near-interfacial V_O in an amorphous HfO$_2$/Al$_2$O$_3$ bilayer, both layers amorphous, 3.0 Å into the amorphous HfO2 from interface 1, at a site bonded to 3 Hf; TASK (remark: one site in one model; a metastable level in HSE06; the same calculation in HSE06 missed its lab check); +1/0 trap level above the valence band edge of amorphous HfO$_2$: 3.45 eV
O vacancy with added S near the amorphous HfO$_2$/amorphous SiO$_2$ interface, 0.3 Å into the amorphous HfO2 from interface 1; TASK (remark: one site in one model; the passivant doesn't stay bonded at the defect; includes a wider rearrangement of the stack; an unsure charge correction; the same calculation in HSE06 missed its lab check); +6/0 trap level above the valence band edge of amorphous HfO$_2$: 1.03 eV